Computed values

[ωB97M-V//r2SCAN+rVV10 with a CCSD(T) cluster correction] β-Si3N4(0001) surface terminated with 6.0 F and 6.0 NH per nm², ligand transfer F* + Al(CH3)3 → CH3* + AlF(CH3)2, which hands CH3 to a top Si atom (originally bonded to 3 N and 1 F), surface area of 1.50 nm² per cell (remark: r2SCAN+rVV10 missed its lab check on barriers; a higher saddle may lie on the way): barrier height measured from the adsorbed state = 1.53 eV, ETS relative to the separated reactants = 0.79 eV, Ea,rev (from the adsorbed products) = 1.75 eV, overall barrier including desorption (largest rise from any state to a later one) = 1.53 eV
[r2SCAN+rVV10] amorphous HfO2 with 6.7 OH per nm², reaction SiPh(OMe)3 → SiPh(OMe)2* + OMe* (SiPh(OMe)3 = trimethoxy(phenyl)silane), 1.19 nm² cell (remark: not checked against measurements; one patch of a glass that a learned potential made; other bonds change too): ΔE_rxn (separated reactants → adsorbed products) = -1.69 eV